[r2SCAN0] Ag4Cl2IBr (space group Ama2): calculated band gap = 3.18 eV
[vdW-DF-C09] SiF4 (space group C2/c), +1% biaxial strain in the (001) plane: strain energy = 0.378 meV atom⁻¹, mean in-plane stress (negative in compression) = 0.500 GPa
[TPSS] KNbN2 (space group Fd-3m): calculated Eg (direct) = 1.749 eV
[PET-OMAD-S+D3(BJ) (machine-learned potential)] lead cadmium sulfide PbCd3S4 (space group Pm): V/N = 25.0 Å³ per atom
[r2SCAN meta-GGA] A15 PtV3 (space group Pm-3n), -3% axial strain in the [111] direction: unit cell dimension a = 4.774 Å, density = 10.63 g/cm^3, mean NN distance = 2.452 Å, shortest Pt–X distance (X in the first shell) = 2.648 Å, longest Pt–X distance (X = first-shell neighbor) = 2.689 Å, strain averaged over the two transverse directions = 1.027 % [experimental value: unstrained PtV3 (A15, Pm-3n): a = 4.814 Å]
[AM05] rubidium magnesium antimonide RbMg4Sb3 (space group P4/mmm): elastic Debye temperature θD = 186.2 K
[GGA-PBEsol] rubidium aluminum fluoride Rb3AlF6 (space group I4/m): calculated band gap = 6.33 eV
[SCAN+rVV10] magnesium cadmium zinc sulfide MgCdZnS3 (space group P6_3mc): me* = 0.20 m_0
[PBEsol+D3] magnesium tin fluoride MgSnF6 (space group R-3) (remark: doubtful: it relaxed to a cell whose proportions differ from the given one's by over 8%): V/N = 12.7 Å³ per atom
[GGA-PBEsol] Al-Mo-Cu compound Al3Mo2Cu (space group P4/mmm), using the Ti3Mo2Cu cell parameters: calculated band gap = 0.00 eV
[r2SCAN meta-GGA] LiAlZr2O6 (space group Pmm2): ΔHf = -3.10 eV atom⁻¹
[r2SCAN meta-GGA] Ba-Zn-Al compound Ba2ZnAl (space group Imm2): calculated band gap = 0.00 eV
[MACE-MPA-0 (machine-learned potential)] Li5RuO4 (space group C2/m): V/N = 10.7 Å³ per atom
[GGA-PBEsol] Sr4Cd3Ga (space group Pmm2) (remark: without LO-TO splitting): highest optical phonon frequency at Γ = 135 cm-1
[r2SCAN meta-GGA] Ru-Co-Pd-Ni compound Ru4Co2PdNi (space group Amm2) (remark: doubtful): V/N = 12.8 Å³ per atom
[vdW-DF-cx] Fe-Mn-Pd compound Fe2MnPd (space group Fm-3m), 15 GPa: mean density of states in a window of roughly ±0.2 eV centred on EF = 1.859 states/eV per atom, average electron speed at the Fermi level = 1.669 10⁵ m/s, spin polarization near EF = -14.62 %, largest local spin magnetic moment μ_spin = 2.397 Bohr magnetons
[SCAN] sodium scandium hydride Na2ScH5 (space group P4/mmm): calculated band gap = 1.87 eV
[PET-OMat-S (machine-learned potential)] Pb4HgSe4Te (space group I4mm): V/N = 30.3 Å³ per atom
[mBEEF] Co-Ag-Pd compound Co4AgPd (space group P4/mmm): total magnetic moment per atom = 1.29 μ_B/atom
[HSE06 hybrid DFT] La-Ir-Cu compound LaIrCu (space group Imma): mean density of states in a window of roughly ±0.2 eV centred on EF = 0.284 states/eV per atom
[r2SCAN meta-GGA] SiO2 (space group C2/m): ΔHf = -2.86 eV atom⁻¹ [experimental value: SiO2 (alpha, P3121): formation enthalpy = -910.94 kJ/mol (298 K)]
[HSE06 hybrid DFT] HT-TiPtGe (space group Pnma): ΔHf = -0.93 eV atom⁻¹
[HSEsol] Mg5Sn3 (space group P4/mmm), on the lattice of Cd5Sn3: calculated band gap = 0.00 eV
[GAM] C6H6INO (space group P21), at 1.5 GPa: harmonic average of the effective mass of holes over crystal directions = 1.462 m_0